Calculated properties

## HfTa3Mn8 [P3m1], Co substituting for Mn (site 4 of 4), 12.5% Co
HSE06 hybrid DFT results
remark: doubtful: the cells may be in different spin or electronic states, so their differences needn't come from the stated change
density of states within about 0.4 eV of the Fermi energy: 0.421 states/eV per atom
spin polarization around the Fermi energy: 18.41 %
total spin magnetic moment of the cell: 20.58 Bohr magnetons

## CoSnTi [P6₃/mmc, hexagonal]
MACE-MPA-0 (machine-learned potential) results
bulk modulus B: 150 GPa

## BCaPdPt₃ [P6/mmm, hexagonal]
HSE06 hybrid DFT results
bulk modulus B: 159 GPa

## Ti2TeSe6, Po substituting for Te in a sheet, 1 in 5
r2SCAN meta-GGA results
substitution energy E_sub: -0.20 eV